At the DFT (r2SCAN) level, Ga₂Pt₂Ca in I4/mmm shows a density of states within about 0.2 eV of the Fermi level of 0.414 states/eV per atom.
According to DFT (r2SCAN), a neutral Ga vacancy (site 3 of 6) in AlGa₆N₇ in Cm (28 atoms per supercell) has a theoretical widest gap near the Fermi level of 0.890 eV and a theoretical gap between filled and empty levels of 0.117 eV.
At the PET-OMat-S (machine-learned potential) level, a (110)-oriented SnPt₂LaP surface in P4/nmm (4.5 Å thick film) shows a surface energy of 0.72 J/m².
At the r²SCAN+SOC level, Cu-site Mo in copper germanium sulfide (Cu₂GeS₃) in Imm2 (1 in every 10 substituted) shows a density of states within about 0.4 eV of the Fermi level of 0.186 states/eV per atom.
According to DFT-PBEsol, RbH₂SeI in Pmma has a shear modulus (Hill average) of 3.17 GPa, a Young's modulus (Hill average) of 8.20 GPa and a Poisson's ratio (Hill average) of 0.292.
At the DFT (r2SCAN) level, a (101̄0)-oriented slab of V₂Nb₄C₃ (film thickness ca. 9 Å, Miller–Bravais indices {11-20} in the underlying hexagonal lattice) shows a density of states within about 0.2 eV of the Fermi level of 0.593 states/eV per atom.
At the DFT (r2SCAN) level, the (010) surface of Ta2Ti3C5 in Immm (4.4 Å film) shows a mean distance to the nearest neighbour of 2.116 Å, a distance between the film's outermost nuclei of 2.289 Å and a shortest distance between two atoms of 2.062 Å.
At the SevenNet-0+D3(BJ) (machine-learned potential) level, a (001)-oriented CsC₂N₅ surface in C2/c (9.0 Å thick film) shows a surface energy of 0.12 J/m².
According to SCAN+rVV10, a neutral Sb vacancy (site 1 of 2) in Al₅GaAs₄Sb₂ in P3m1 (48 atoms per supercell) (remark: doubtful) has a net spin moment of the cell of 1 μB and a largest spin moment on one atom of 0.079 μB.
According to MS-B86bl, a neutral W-on-Te antisite (site 2 of 2) in W₃NbSe₆Te₂ in P3m1 (36 atoms per supercell) has a density of states within about 0.4 eV of the Fermi level of 0.308 states/eV per atom.
According to r²SCAN+D3(BJ), a neutral Mg-on-Y antisite in Y₂MgSiO₆ in R3̄ (40-atom supercell, referenced to the pure elements) has a formation energy of 5.57 eV.
According to DFT-PBEsol, a (10-10) film of Cu7Zn2 (about 12 Å thick, with Ni for the outermost Cu) has a mean distance to the nearest neighbour of 2.433 Å, a height between the outermost atoms of 10.24 Å and a distance from a replaced site to the nearest atom of the rest of the film of 2.390 Å.
At the PET-OMAD-S (machine-learned potential) level, a (101)-oriented In₃HfSc₂ surface in P4/mmm (12.2 Å thick film) shows a surface energy of 1.42 J/m².
At the SevenNet-0 (machine-learned potential) level, a neutral Ge vacancy (site 3 of 5) in Zr4AlGe7 in C2 (48-atom cell, from the pure elements) shows a formation energy of 0.93 eV.
At the hybrid DFT (HSE06) level, a neutral native vanadium interstitial in VTa₂O₆ in P3̄1m (27-atom supercell, referenced to the pure elements) (remark: doubtful: it includes the strain energy of another functional's geometry) shows a formation energy of 0.24 eV.
At the vdW-DF-cx level, TiScSi in P4/nmm shows a lowest optical phonon at the zone centre (negative if imaginary) of 163.6 cm⁻¹.
At the DFT (r2SCAN) level, AlGa₃InP₅ in Cm shows a volume of 21.3 Å³ per atom.
At the DFT-PBEsol level, NiRhY₃ in P2₁/m shows a formation energy of -0.50 eV per atom.
At the hybrid DFT (HSE06) level, the (101) surface of NbRh in P4/mmm (11.4 Å film) (remark: doubtful: the cells may differ in a second way, such as a distortion that only some of them made, so their differences needn't come from the stated change) shows a density of states within about 0.2 eV of the Fermi level of 0.529 states/eV per atom.
At the HSE12 level, a (010)-oriented slab of Ru₂Si (~8 Å thick, outermost Ru replaced by W) shows a work function of 4.65 eV.
According to hybrid DFT (HSE06), a (001)-oriented surface of indium arsenide (InAs) in P4₂/mnm (10.8 Å thick film) has a theoretical band gap of 0.88 eV. As measured, bulk InAs (sphalerite, F-43m) has a band gap of 0.36 eV (at Γ).
According to DFT (r2SCAN), Sc₃O in P6₃22 has a lattice constant a of 5.637 Å and a lattice constant c of 5.201 Å.
According to DFT-PBEsol, TbOCl in P4/nmm has a volume of 16.5 Å³ per atom.
At the DFT (r2SCAN) level, a (112̄0)-oriented Ga₄HgSb₄Te surface in R3m (4.4 Å thick film) shows an ionization energy of 5.14 eV.